HISS run on MnAs2F12, V_F× center (site 2 of 6) in a sheet, simulation box of 45 atoms (remark: doubtful) finished: electron affinity χ = 8.4 eV
HSE06 run on Sc6O5 (space group C2/m), (010) surface, 9.4 Å film finished: WF = 2.9 eV
r2SCAN+D4 run on Cu5Al(10-10) surface (space group P-62m), 3.8 Å thick layer finished: D(E) averaged from about 0.2 eV below to about 0.2 eV above EF = 0.338 states/eV per atom
HSE06 run on KNaGe2As2 (space group P3m1) finished: heat of formation = -0.3 eV atom⁻¹
MACE-MPA-0 (machine-learned potential) run on La4Sb3Bi (space group I4/mmm) finished: heat of formation = -1.2 eV atom⁻¹
r2SCAN run on B6PAs3Sb2 (space group P3m1), neutral As vacancy (site 3 of 3), 48-atom cell finished: average displacement of first-nearest-neighbor atoms away from the defect site = 0.217 Å, largest displacement of a host atom = 0.264 Å
HSE06 run on Mg3CdO4 (space group Cmmm), S_O center (next to 1 Cd and 5 Mg), 1 out of 16 finished: unit cell dimension a = 6.258 Å, lattice constant b = 8.929 Å, c = 3.103 Å, average distance from the dopant site to its 6 nearest neighbors = 2.388 Å, relative variation of the volume per atom = 4.986 %
r2SCAN run on NiAgAl2 (space group Fm-3m) finished: mean atomic volume = 14 Å³/atom
HSE06 run on RbMgCrBr6 (space group P312), (11-20) surface, 6.6 Å film finished: average nearest-neighbor distance ⟨dNN⟩ = 2.542 Å, z_max − z_min of the slab's atomic positions = 6.543 Å, minimum nearest-neighbour distance = 2.380 Å
PBEsol run on RbMgSb (space group P4/nmm), (100) surface, 21.8 Å film finished: calculated VBM–CBM gap = 0.9 eV
HSE06 run on Sn3GeSi2(010) surface (space group Cm), d_slab = 6.4 Å, hydrogen termination finished: electron affinity χ = 3.1 eV
PBEsol run on Cs2SrPb2Se4 (space group C2/m), neutral Se-on-Pb antisite, 27-atom cell finished: calculated maximum gap around the Fermi energy = 1.241 eV, calculated energy separation between the highest filled and lowest empty states = 1.241 eV